When rhombohedral YInPo₂ (R3̄m) is calculated with r2SCAN+rVV10, the reflectivity at 450 nm is 51 %, the reflectivity at 550 nm is 46 %, the reflectivity at 633 nm is 42 % and the reflectivity at 650 nm is 41 %.

We ran r²SCAN on hexagonal Zr₂NiP₂ (P6₃/mmc) and found that its dip position in the reflection spectrum is 440 nm and its minimum reflectance of the dip is 41 %.

We ran r2SCAN+rVV10 on triclinic C₁₆H₁₆BFeP (P1̄) and found that its distance between the nearest carbon and hydrogen atoms is 1.08 angstrom, its distance between the nearest boron and hydrogen atoms is 1.21 angstrom, its nearest-neighbour spacing d(C–C) is 1.39 angstrom, its distance between the nearest carbon and phosphorus atoms is 1.80 angstrom and its distance between the nearest iron and carbon atoms is 1.98 angstrom.

We ran r2SCAN+rVV10 on trigonal La₃Bi₂S (P3̄m1) (remark: metallic, and in good metals electrons carry most of the heat) and found that its B/G is 1.78, its longitudinal elastic wave velocity (vl) is 3.81 km/s, its transverse sound velocity is 2.16 km/s, its average acoustic velocity is 2.40 km/s, its Debye temperature is 224 K and its minimal lattice thermal conductivity (k_min) is 0.44 W/m-K.

We ran r²SCAN on BaNb(BO3)2 (R-3) and found that its E_hull is 52 meV per atom, its cohesive energy of the solid is 6.63 eV atom⁻¹ and its crystallographic density Dx is 4.52 g/cm³.

We ran r²SCAN on tetragonal Ca₄InBi (P4/mmm) and found that its CIE L* is 68, its CIE a* is -3, its CIELAB b* is 2 and its C*ab is 4.

We ran r²SCAN on tetragonal La₄AgZn₃ (P4/mmm) and found that its volume is 26.8 Å3/atom.

When Cs4SnGe3Br12 (Im-3m) is calculated with HSE06, the calculated band gap in the presence of spin-orbit coupling is 0.56 eV.

When Na2Ag2USe4 (C2/m) is calculated with r²SCAN, the electron DOS mass mde is 2.8 m_e, the CB effective density of states at 300 K is 1.2e+20 per cm³, the energy of the next same-spin conduction band above the lowest conduction band is 0.19 eV, the energy separation to the opposite-spin conduction band minimum is 0.79 eV, the valence-band hole effective mass is 1.6 m_e and the valence-band density-of-states effective mass is 2.1 m_e.

When tetragonal NbV₂Ru₃ (P4/mmm) is calculated with r²SCAN, the principal component of the electric field gradient at the niobium site is -2.40 ×10²¹ V/m², the EFG asymmetry (Nb) is 0.00, the Nb quadrupolar coupling constant CQ (absolute value) is 18.6 MHz, the highest ν_NQR(Nb) is 3.10 MHz, the principal component of the electric field gradient at the vanadium site is 1.53 ×10²¹ V/m² and the EFG asymmetry (V) is 0.00.

When Ba2NpTaO6 (C2/m) is calculated with r²SCAN, the average electron effective mass is 0.77 m_e.

We ran r²SCAN on orthorhombic BaAgCd₂ (Cmcm) and found that its width of the hyperbolic frequency range is 0.00 eV and its mean ε2 over 800–2500 nm (interband only, no Drude term) is 32.

We ran r²SCAN on orthorhombic Ba₂MgIn₃ (Fmmm) and found that its imaginary part of the interband dielectric function at 3 eV is 9.1 and its imaginary part of the interband dielectric function at 5 eV is 4.6.

When hexagonal Y₃RhPd₂In₃ (P6̄2m) is calculated with r²SCAN, the free-carrier plasma energy without interband screening is 3.80 eV, the lowest bare plasma energy over all polarisations is 3.50 eV, the lowest plasmon frequency is 12.63 eV, the αs (opaque sample) is 44 %, the visible light transmittance of a 10 nm film is 32 % and the width of the hyperbolic frequency range is 0.00 eV.

We ran r²SCAN on NaNbF5 (C2/c) and found that its electron DOS mass mde is 8.6 m_e, its CB effective density of states at 300 K is 6.4e+20 per cm³, its energy of the next same-spin conduction band above the lowest conduction band is 0.28 eV, its energy separation to the opposite-spin conduction band minimum is 0.48 eV, its valence-band hole effective mass is 18 m_e and its valence-band density-of-states effective mass is 21 m_e.

When orthorhombic Rb₂InSnBr₅ (Cmc2₁) is calculated with r2SCAN+rVV10, the distance between the nearest tin and bromine atoms is 2.91 angstrom, the distance between the nearest indium and bromine atoms is 3.00 angstrom and the distance between the nearest rubidium and bromine atoms is 3.49 angstrom.

When monoclinic TlPHSe₃ (C2/m) is calculated with r2SCAN + SOC, the valence-band spin-splitting energy is 0.00 meV, the valence-band spin-splitting strength αv is 0.00 eV Å, the conduction-band spin splitting is 0.00 meV and the linear spin-splitting coefficient of the conduction band is 0.00 eV Å.

We ran r2SCAN+rVV10 on monoclinic SrPuO₂(TeO₃)₂ (C2/m) and found that its tellurium 5p occupation number per atom is 1.9, its Te 5p-band center vs. VBM (occupied states) is -3.92 eV, its oxygen 2p occupation number per atom is 4.8 and its O 2p-band center vs. VBM (occupied states) is -2.58 eV.

When rhombohedral BaZr(BO₃)₂ (R3̄) is calculated with HSE06, the calculated Eg (direct) is 6.06 eV and the calculated band gap in the presence of spin-orbit coupling is 6.05 eV.

When orthorhombic YbAg₂ (Imma) is calculated with r²SCAN, the ωp is 4.01 eV, the rms electron group velocity at EF is 5.12 ×10⁵ m/s, the interconnect figure of merit ρλ is 16.7 ×10⁻¹⁶ Ω m², the lowest Drude plasma frequency is 3.74 eV, the ωp,max is 4.49 eV and the resistivity–mean free path product along the best axis is 13.0 ×10⁻¹⁶ Ω m².

We ran r2SCAN shifted to the HSE06 gap + SOC on trigonal PbInAlCl₆ (P312) and found that its RI (long-wavelength limit) is 1.94, its electronic contribution to the dielectric constant is 3.75, its RI at 589 nm is 2.01, its birefringence in the long-wavelength limit is 0.075, its Δn at 589 nm is 0.085 and its Abbe number Vd is 17.

We ran r2SCAN+rVV10 on orthorhombic Ba₅P₂O₂ (Fmmm) and found that its elastic constant C11 is 73.1 GPa, its elastic constant C12 is 17.1 GPa, its elastic constant C13 is 33.1 GPa, its elastic constant C22 is 71.7 GPa, its elastic constant C23 is 37.4 GPa and its elastic constant C33 is 68.3 GPa.

We ran r²SCAN on orthorhombic Pd₃Pt₂Sb (Cmmm) and found that its Pd 4d partial density of states at the Fermi level per eV per Pd atom is 0.55, its Pt 5d partial density of states at the Fermi level per eV per Pt atom is 0.69, its Sb 5s partial density of states at the Fermi level per eV per Sb atom is 0.13 and its Sb 5p partial density of states at the Fermi level per eV per Sb atom is 0.25.

We ran r²SCAN on rhombohedral La₂Rh₆SnB (R3̄m) and found that its imaginary part of the interband dielectric function at 0.5 eV is 59, its imaginary part of the interband dielectric function at 0.75 eV is 53, its imaginary part of the interband dielectric function at 1 eV is 50, its imaginary part of the interband dielectric function at 1.25 eV is 37, its imaginary part of the interband dielectric function at 1.5 eV is 32 and its imaginary part of the interband dielectric function at 2 eV is 21.